Computed values

| compound | symmetry | case | theory | remark | calculated energy gap [eV] |
|---|---|---|---|---|---|
| TiSn₂S₂Se₄ | C2/m | - | r²SCAN+D3(BJ) | doubtful: the gap is so narrow that the bands may be crossed or inverted | 0.12 |
| V₂Mo₂Al₃ | R3̄m | (0001)-oriented surface, 6.1 Å thick film | SCAN+rVV10 | - | 0.00 |